Calculated properties

hybrid DFT (HSE06) gives V$_{2}$SSe$_{3}$ (Pmm2) a largest local spin magnetic moment μ$_{spin}$ of 1.319 μ_B.

PET-OMat-S (machine-learned potential) gives the Pd-Au-Sn compound PdAuSn (R3m) a volume of 21.2 A^3/atom.

SCAN predicts that SnSi$_{2}$O$_{6}$ (C222) (with the lattice vectors of Si$_{2}$GeO$_{6}$) has a theoretical E$_{g}$ of 3.93 eV.

hybrid DFT (HSE06) gives the lithium germanide Li$_{3}$Ge (Fm$\bar{3}$m) an electronic density of states near the Fermi level (within about 0.2 eV) of 0.278 states/eV per atom and an average Fermi velocity of 8.964 10⁵ m/s.

PET-MAD-S 1.6 (machine-learned potential) gives the strontium palladium arsenide SrPdAs (P$\bar{6}$m2) (with the lattice vectors of BaPdAs) a Voigt–Reuss–Hill shear modulus of 22.02 GPa, a VRH Young's modulus of 57.75 GPa, an elastic stiffness constant C$_{11}$ of 105.3 GPa, an elastic stiffness constant C$_{12}$ of 64.01 GPa, an elastic stiffness constant C$_{13}$ of 18.46 GPa and an elastic stiffness constant C$_{33}$ of 72.53 GPa.

MACE-MPA-0 (machine-learned potential) predicts that the calcium copper oxide CaCu$_{3}$O$_{4}$ (Cmmm) (-0.5% uniaxial deformation along [010]) has an E$_{strain}$ of 0.264 meV/atom and a uniaxial normal stress (compression negative) of -1.373 GPa.

evGW@r2SCAN predicts that scheelite-type rubidium perrhenate has a theoretical E$_{g}$^dir of 8.389 eV.

DFT (r2SCAN) gives HgZn3Se3Te (P3m1) an a-axis length of 4.138 Å, a c of 13.85 Å, a D$_{calc}$ of 6.154 g/cc and an average nearest-neighbour interatomic distance of 2.515 Å.

DFT (r2SCAN) predicts that Ba2Cd2As2O (I4/mmm) has a ΔE$_{f}$ of -1.15 eV atom⁻¹.

HISS gives Y$_{9}$Al$_{3}$SO$_{2}$ (P$\bar{3}$m1) (+0.75% uniaxial deformation along [0001]) an electronic density of states near the Fermi level (within about 0.4 eV) of 0.581 states/eV per atom.

r2SCAN+SOC gives TeCl (P-1) a m$_{e}$* of 0.35 mₑ.

DFT (r2SCAN) gives the hafnium germanide Hf$_{3}$Ge$_{4}$ (Cmcm) a theoretical E$_{g}$ of 0.00 eV.

hybrid DFT (HSE06) predicts that Cd5Hg2Te7 (R3m) has a theoretical E$_{g}$^dir of 0.815 eV.

PET-OMat-S (machine-learned potential) predicts that Ba$_{6}$Se$_{4}$S (C2/m) (ε$_{biax}$ = +2% in the (100) plane) has a volume of 40.5 A^3/atom.

B3LYP gives the rubidium silver yttrium fluoride Rb$_{2}$AgYF$_{6}$ (Fm$\bar{3}$m) (with the lattice vectors of Rb$_{2}$KYF$_{6}$) a theoretical E$_{g}$^dir of 5.430 eV and a median optical transition energy of 15.83 eV.

optPBE-vdW predicts that SnSe (Pm-3m) (on the lattice of SnTe) has an electronic density of states near the Fermi level (within about 0.2 eV) of 0.526 states/eV per atom and an average Fermi velocity of 3.990 10⁵ m/s.